DFT results

When interstitial O in a non-crystalline In-Ga-Zn mixed oxide (In:Ga:Zn = 2:3:1 by moles of metal) (at a site where it rests at charge 0 as a peroxide ion, with O bonded to In at 2.16 Å, In at 2.26 Å, and O bonded to In at 2.16 Å, In at 2.24 Å) is calculated with HISS (remark: a learned potential made the glass; not checked against measurements, and a related check on crystals missed; a single hole may be bound too weakly; one site in one model), the effective correlation energy U is -0.37 eV.
We ran RPBE//rev-vdW-DF2 on CrB-type ZrAl (space group Cmcm) and found that its energy of formation is -0.47 eV per atom. In the lab, it shows a formation enthalpy of -85 kJ/mol.
When an In atom (neighbours O at 2.06, 2.07 and 2.07 Å; nearest metal Ga at 3.05 Å; 1.63 Å from the defect) with the most spin in its sphere at an O vacancy (charge +1; the missing O was bonded to 2 In and 1 Ga; nearest metals In at 1.6 Å, Ga at 1.9 Å, Zn at 2.5 Å, In at 2.8 Å and Ga at 3.0 Å) in amorphous InGaZnO4 of low density (4.75 g/cm³) is calculated with LAK on r2SCAN geometries (remark: a learned potential made the glass; this form is never the stable one in HSE06), the net s spin on the atom (in its PAW sphere) is 0.064 electrons, the net p spin on the atom (in its PAW sphere) is 0.086 electrons and the net d spin on the atom (in its PAW sphere) is 0.008 electrons.
We ran binary-encounter-Bethe (BEB) theory on Hartree-Fock orbitals with an ωB97M-V threshold on gaseous SnCl4(NMe3) (name: tetrachloro(trimethylamine)tin) (remark: not checked against measurements) and found that its electron-impact ionization rate coefficient (Maxwellian electrons, kT = 2 eV) is 3.9e-16 m³/s, its electron-impact ionization rate coefficient (Maxwellian electrons, kT = 3 eV) is 3.9e-15 m³/s, its electron-impact ionization rate coefficient (Maxwellian electrons, kT = 5 eV) is 2.9e-14 m³/s and its electron-impact ionization rate coefficient (Maxwellian electrons, kT = 10 eV) is 1.7e-13 m³/s.